Crystal & Space group & System & Theory & Remark & Surface energy [J/m²] \\
\hline
ScInZnSe₃(001) surface & P2₁/m & 9.7 Å slab & N12 & doubtful: it includes the strain energy of another functional's geometry & 0.30 \\